First-principles data

NH<sub>2</sub>/NH-terminated a-Si<sub>3</sub>N<sub>4</sub> (4.3 NH<sub>2</sub> nm⁻², 4.3 NH nm⁻²), etch step (*N)3Si(NH2) + HF(g) + NH3(g) → (*N)3SiF + NH3(g) + NH3(g) (HF replacing NH2, with NH3 as the proton's relay), at the Si that starts bonded to N at 1.73, N at 1.73, N at 1.79 and N at 1.79 Å, whose 1.73 Å bond breaks, 1.16 nm² cell / r2SCAN+rVV10 (remark: a proton is already shared or passed in the adsorbed state; one patch of a glass that a learned potential made; one site of one small amorphous model; the surface is metastable, as it has a lower form) / zero-point energy term ΔZPE in the reaction barrier from the adsorbed state: 0.04 eV / zero-point energy correction to the co-adsorption energy of the two reactant molecules: 0.18 eV
otherwise clean InAs(110), reaction Cl* + H* → HCl(g) (recombinative desorption) at two bonded surface atoms (In-Cl and As-H), 1.57 nm² cell / r2SCAN+rVV10 / ΔZPE‡: -0.09 eV / change in zero-point energy on reaction to the separated products: -0.04 eV
H:Si(100)-2×1 with both atoms of every dimer singly terminated, reaction Si-H* + Al(OiPr)3 → Si-Al(OiPr)2* + iPrOH (ligand exchange on a hydrogen-ended surface), 1.18 nm² cell / r2SCAN+rVV10 (remark: crowded by its periodic images) / vibrational zero-point contribution to the energy barrier from the adsorbed state: -0.07 eV / zero-point energy correction to the transition-state energy relative to the separated reactants: -0.07 eV
hydroxylated HfO<sub>2</sub>(-111) of the monoclinic phase, with 2.3 terminal and 2.3 bridging OH groups per nm², reaction O-H* + GeI4 → O-GeI3* + HI (first ligand exchange), 1.31 nm² cell / r2SCAN+rVV10 (remark: the saddle may be that of another motion) / zero-point correction to the activation barrier (from an intermediate): -0.13 eV / zero-point energy correction to the transition-state energy relative to the separated reactants: 0.02 eV
α-quartz SiO2(0001) with 9.7 geminal silanols per nm², etch step (*O)SiF3 + HCl(g) + NH3(g) → *OH + NH3(g) + SiClF3(g) (HCl breaking the last Si-O back bond, with NH3 as the proton's relay; once the site has reacted with 1 HF), 1.44 nm² cell / r2SCAN+rVV10 (remark: a proton is already shared or passed in the adsorbed state; the saddle covers only a later part of the step) / zero-point energy term ΔZPE in the reaction barrier from the adsorbed state: -0.05 eV
uncovered (10-10) face of ZnO in the wurtzite structure, reaction ZnEt* → Zn* + Et* (further dissociation; following ZnEt2 → ZnEt* + Et*; the grafted Zn is bonded to one O of the surface), 1.34 nm² cell / r2SCAN+rVV10 / ΔZPE‡: -0.06 eV / zero-point vibrational energy (ZPVE) correction to the reaction energy: -0.03 eV
clean InP(001)-2×4 with mixed dimers, reaction As(CH3)3(g) → As(CH3)2* + CH3* (dissociative adsorption; As(CH3)2 goes to the P atom and CH3 to the In atom) at the two atoms of one dimer (bare In and bare P), 2.77 nm² cell / r2SCAN+rVV10 / vibrational zero-point contribution to the energy barrier from the adsorbed state: -0.06 eV / zero-point energy correction to the transition-state energy relative to the separated reactants: -0.03 eV / ZPE(adsorbed pre-reaction complex) − ZPE(separated reactants): 0.03 eV / ZPE correction to the reaction energy, separated reactants to product: -0.01 eV
Si0.5Ge0.5(100)-(2×1), with one H on each dimer atom, etch step (*Ge)GeH3 → *GeH + GeH2(g) (GeH2 leaving; once the site has reacted with 2 H2), 1.22 nm² cell / r2SCAN+rVV10 (remark: one random arrangement of the alloy; the saddle covers only part of the step) / zero-point energy correction to the activation energy: -0.08 eV
(100) germanium with a 2×1 dimer reconstruction and every dimer atom singly H-terminated, etch step (*Ge)2(*GeH)GeBr + H2O(g) → (*Ge)2GeBr(OH) + *GeH2 (H2O breaking the Ge-Ge dimer bond), 1.28 nm² cell / r2SCAN+rVV10 / zero-point energy term ΔZPE in the reaction barrier from the adsorbed state: -0.03 eV / ZPE correction to the transition-state energy relative to the separated reactants: 0.03 eV / zero-point energy term in the adsorption energy of the pre-reaction complex: 0.06 eV / zero-point energy correction to the reaction energy relative to the separated reactants: -0.01 eV
hydroxylated rutile SnO<sub>2</sub> (110) surface with terminal and bridging OH densities of 4.7 and 4.7 nm⁻² respectively, reaction O-H* + Si2Cl6 → O-Si(SiCl3)Cl2* + HCl (first ligand exchange; SiCl3 = trichlorosilyl), 1.29 nm² cell / r2SCAN+rVV10 (remark: sensitive to the slab's thickness) / ZPE shift of the forward reaction barrier, from the adsorbed state: 0.00 eV / zero-point energy correction to the transition-state energy relative to the separated reactants: 0.02 eV / ZPE shift of the initial-state adsorption energy (before reaction): 0.02 eV / difference in zero-point energy between the separated products and the separated reactants (products minus reactants): -0.12 eV
clean (11-20)-oriented AlN surface, reaction GeH4(g) → GeH3* + H* (dissociative adsorption; GeH3 goes to the N atom and H to the Al atom) at two bonded surface atoms (bare Al and bare N), 1.07 nm² cell / r2SCAN+rVV10 / vibrational zero-point contribution to the energy barrier from the adsorbed state: -0.01 eV / zero-point energy correction to the transition-state energy relative to the separated reactants: 0.03 eV / ZPE(adsorbed pre-reaction complex) − ZPE(separated reactants): 0.05 eV / ZPE correction to the reaction energy, separated reactants to product: 0.03 eV
(110) RuAl with 6.0 Cl nm⁻² on its terrace, etch step *RuCl + *Cl → RuCl2(g) (the Ru is an adatom, and takes Cl from the terrace), 1.00 nm² cell / r2SCAN+rVV10 (remark: r2SCAN+rVV10's magnetism here may be an artefact) / zero-point energy correction to the barrier height: -0.01 eV
hydroxylated monoclinic ZrO2(-111), with 4.5 bridging OH per nm², reaction O-AlMe(OiPr)* + H2O → O-Al(OH)(OiPr)* + CH4 (co-reactant's ligand exchange; following O-H* + AlMe2(OiPr) → O-AlMe(OiPr)* + CH4; the grafted Al is bonded to two O of the surface), 1.33 nm² cell / r2SCAN+rVV10 / vibrational zero-point contribution to the energy barrier from the adsorbed state: -0.09 eV / zero-point energy correction to the transition-state energy relative to the separated reactants: 0.01 eV / ΔZPVE from isolated reactants to isolated products: 0.07 eV
GaAs(110) surface without adsorbates, reaction Zn(C2H5)2(g) → ZnC2H5* + C2H5* (dissociative adsorption; ZnC2H5 goes to the As atom and C2H5 to the Ga atom) at two top atoms that face each other across a trough (bare Ga and bare As), 1.35 nm² cell / r2SCAN+rVV10 / ZPE shift of the forward reaction barrier, from the adsorbed state: -0.03 eV / zero-point energy correction to the transition-state energy relative to the separated reactants: -0.02 eV / ZPE shift of the initial-state adsorption energy (before reaction): 0.00 eV / ZPE correction to the reaction energy, separated reactants → product: 0.02 eV
hydroxylated α-Al<sub>2</sub>O<sub>3</sub>(0001) surface bearing 15.3 bridging OH per nm², reaction O-H* + GeBr4 → O-GeBr3* + HBr (first ligand exchange), 1.37 nm² cell / r2SCAN+rVV10 (remark: the saddle covers only part of the step) / vibrational zero-point contribution to the energy barrier from the adsorbed state: -0.14 eV / zero-point energy correction to the transition-state energy relative to the separated reactants: -0.13 eV